Q: What does r2SCAN on HSE06 geometries give for the yttrium-hydrogen pair (Y_Zr–H_i) in monoclinic O2Zr [P2_1/c, monoclinic] (charge -1, spin 1/2, about C1 symmetry, nucleus: O with 4 Zr at 2.15 to 2.26 Å, 3.87 Å from the atom with the most spin) (remark: this charge is never the stable one)?
A: The ¹⁷O nuclear quadrupole coupling e²Qq/h is -0.54 MHz and the N↑ − N↓ in the atom's Voronoi cell is 0.029 electrons.

Task: estimate the r2SCAN on HSE06 geometries result for the gallium-vacancy pair (Ga_Al–V_Al) in alpha-Al2O3 (charge -1, spin 1, about C1 symmetry, nucleus: O with 3 Al at 1.87 to 1.99 Å, with the most spin).
Answer: ¹⁷O nuclear quadrupole coupling e²Qq/h -11.1 MHz and N↑ − N↓ in the atom's Voronoi cell 0.703 electrons

Q: What does r2SCAN on HSE06 geometries give for a technetium atom occupying a titanium lattice site in rutile O2Ti (charge +1, spin 1, about C2 symmetry, nucleus: O with 1 Tc at 1.85 Å and 2 Ti at 2.08 Å, 1.85 Å from the atom with the most spin)?
A: The ¹⁷O nuclear quadrupole coupling e²Qq/h is 2.33 MHz and the N↑ − N↓ in the atom's Voronoi cell is 0.060 electrons.

Task: estimate the r2SCAN on HSE06 geometries result for the fluorine-lanthanum pair (F_O–La_Zr) in ordered Hf0.5Zr0.5O2 [Pc, monoclinic] (polar orthorhombic phase, Hf and Zr in alternate (001) planes, charge +1, spin 1/2, on the O site with 2 Hf and 1 Zr at a mean 2.11 Å, about C1 symmetry, nucleus: O with 1 O at 2.07 Å, 1 Hf at 2.09 Å, 1 Zr at 2.12 Å and 1 La at 2.32 Å, with the most spin) (remark: a lower, rearranged state exists).
Answer: ¹⁷O nuclear quadrupole coupling e²Qq/h -8.05 MHz and N↑ − N↓ in the atom's Voronoi cell 0.489 electrons

Task: estimate the r2SCAN on HSE06 geometries result for Zr on Hf's site next to a vacancy of O in HfO2 [Pca21] (charge -1, spin 1/2, on the O site with 4 Hf at a mean 2.18 Å, about C1 symmetry, nucleus: O with 3 Hf at 2.02 to 2.17 Å, 5.48 Å from the atom with the most spin) (remark: the electron may be partly the host's own).
Answer: ¹⁷O nuclear quadrupole coupling e²Qq/h 1.63 MHz and N↑ − N↓ in the atom's Voronoi cell 0.007 electrons

Task: estimate the r2SCAN on HSE06 geometries result for the aluminum-titanium pair (Al_Mg–Ti_Mg) in MgO (charge 0, spin 3/2, about C2v symmetry, nucleus: O with 6 Mg at 2.09 to 2.11 Å, 3.63 Å from the atom with the most spin, mean of 4 alike).
Answer: ¹⁷O nuclear quadrupole coupling e²Qq/h -0.34 MHz and N↑ − N↓ in the atom's Voronoi cell 0.008 electrons

Task: estimate the PBEsol on HSE06 geometries result for Ge on Si's site next to interstitial Cu in α-quartz SiO2 [P3221] (charge +2, spin 1/2, about C1 symmetry, nucleus: O with 1 Si at 1.68 Å, 1 Ge at 1.78 Å and 1 Cu at 2.16 Å, 2.16 Å from the atom with the most spin) (remark: the sign means little, as η is near 1).
Answer: ¹⁷O nuclear quadrupole coupling e²Qq/h 5.72 MHz

Task: estimate the DD-PBE0 on HSE06 geometries result for the nitrogen-phosphorus pair (N_O–P_Si) in O4SiZr [I4_1/amd, tetragonal] (charge -1, spin 1/2, about C1 symmetry, nucleus: O with 1 Si at 1.61 Å and 2 Zr at 2.19 to 2.22 Å, 2.22 Å from the atom with the most spin) (remark: this charge is never the stable one; the sign means little, as η is near 1).
Answer: ¹⁷O nuclear quadrupole coupling e²Qq/h -2.74 MHz